We ran r2SCAN+U on ScGa(PO4)2 (Pmc21) and found that its density is 3.62 g/cm³ and its energy above competing phases is 67 meV/atom. We ran r2SCAN meta-GGA on a (1 0 1)-oriented surface of HfTiIr (Imma) and found that its surface energy is 2.45 J/m2. We ran HSE06 hybrid DFT on corundum-type Mg4Ta2O9 (P-3c1) and found that its net magnetic moment is 0.00 μB/atom. We ran r2SCAN meta-GGA on a (0 1 0)-oriented surface of Zn2MnO4 (Pbam) and found that its ionization energy is 6.03 eV. When AuSbS (Pnma) is calculated with HSE06 hybrid DFT, the calculated band gap is 0.00 eV. When the (001) surface of Mg4VO5 (I4/m) (on: cation, u: V 3) is calculated with r2SCAN+U with 3 eV on V, the adsorption energy of CO on a metal or metalloid ion is -0.85 eV, the adsorption energy of H2O on a metal or metalloid ion is -0.66 eV and the adsorption energy of CO on a metal or metalloid ion less that of H2O is -0.19 eV. We ran r2SCAN meta-GGA on a (1 1 2)-oriented surface of VMn2B4 (Immm) and found that its work function is 4.77 eV. When BaCa2V2O8 (R-3) is calculated with r2SCAN meta-GGA, the shear modulus is 40 GPa and the Young's modulus is 105 GPa. When η-Ta2N3 is calculated with the RPA on formation and cohesion (on r2SCAN's orbitals), the formation energy by the RPA is -1.11 eV per atom and the cohesive energy by the RPA is 7.20 eV per atom. When CuMg2V2O8 (P21/c) is calculated with r2SCAN+U, the shear modulus is 61 GPa and the Young's modulus is 156 GPa. We ran r2SCAN+rVV10 on BaPb2(CO3)2F2 (R-3m) and found that its bulk modulus is 60 GPa. We ran r2SCAN meta-GGA on a (1 0 1)-oriented surface of YNiRh2B (P4/mmm) (spin-unpolarized) and found that its work function is 3.84 eV. When Fe2Pd6Cu (Fmmm) is calculated with r2SCAN meta-GGA, the largest atomic moment is 3.50 μB, the magnetisation is 0.80 T, the size of the spin polarisation at Fermi level is 56 % and the lead of parallel spins over the best other order is 25 meV per magnetic atom. We ran r2SCAN, against HSE06's band edges on interstitial Li in Ba4Ti3O10 (Fmm2) (remark: with a trapped carrier that spread in a larger cell) and found that its defect's donor level, below the conduction-band bottom is 0.40 eV and its defect's deepest level, from the nearer band edge is 0.40 eV. When trithiazyl trifluoride (R-3) is calculated with DD-RSH-CAM, the calculated band gap is 8.18 eV. We ran r2SCAN meta-GGA on W3Cr (Fm-3m) and found that its shear modulus is 150 GPa and its Young's modulus is 384 GPa. We ran r2SCAN+U on VO (Pmmn) and found that its bulk modulus is 180 GPa. When Sm2InTe (R-3m) is calculated with r2SCAN+rVV10, the formation energy is -1.10 eV/atom. We ran r2SCAN0 on Sr23PbHf4O32 (Cmmm) and found that its calculated band gap is 5.03 eV. We ran the study of adsorption in HSE06 (starting from r2SCAN+rVV10's structures) on a (1 0 0)-oriented surface of Ag2CdGeTe2Se2 (C2) and found that its adsorption energy of CO by HSE06 is -0.08 eV. When the (115) surface of MnNi15Al4 (P4/mmm) (slab: large) is calculated with learned potential, on a structure that it relaxed and DFT didn't, the adsorption energy of H2O by a learned potential, on a structure that it relaxed and DFT didn't is -0.49 eV, the adsorption energy of NH3 by a learned potential, on a structure that it relaxed and DFT didn't is -0.80 eV and the adsorption energy of H2O less that of NH3 by a learned potential, on a structure that it relaxed and DFT didn't is 0.31 eV. When La3ZrO (Pm-3m) is calculated with DFT (PBEsol), the volume is 25.0 Å³/atom. We ran r2SCAN meta-GGA on BaAu2O4 (I41/a) and found that its electronic permittivity by r2SCAN is 5.84. When Mn2FeWO6 (P1) is calculated with r2SCAN+U, the bulk modulus is 149 GPa.